Task: estimate the PBEsol+D3(BJ) result for a sheet of Ga2TeSe [P3m1] (4 layers).
Answer: cleavage energy Ecl 0.51 J/m²